DFT results

w-aluminum nitride, defect pair of a Sc substitutional on Al and a S substitutional on N, charge 0, spin 1/2, about Cs symmetry, nucleus: N with 4 Al at 1.87 to 1.91 Å, 5.34 Å from the atom with the most spin by HSE06 (remark: rough, as it's sensitive to the k-mesh) -> isotropic ¹⁴N hyperfine coupling a 3.67 MHz, axial ¹⁴N hyperfine coupling b (A∥ = a + 2b) 0.16 MHz
wurtzite gallium(III) nitride, defect pair of the N self-interstitial and a Si substitutional on Ga, charge +1, spin 1/2, about Cs symmetry, nucleus: N with 1 N at 1.35 Å and 2 Ga at 1.90 Å, part of the defect and with the most spin by DD-PBE0 on HSE06 geometries -> isotropic ¹⁴N hyperfine coupling a 26.7 MHz, axial ¹⁴N hyperfine coupling b (A∥ = a + 2b) 34.8 MHz, quadrupole coupling eQVzz/h of ¹⁴N -3.47 MHz, net spin on the atom (in its Voronoi cell) 0.659 electrons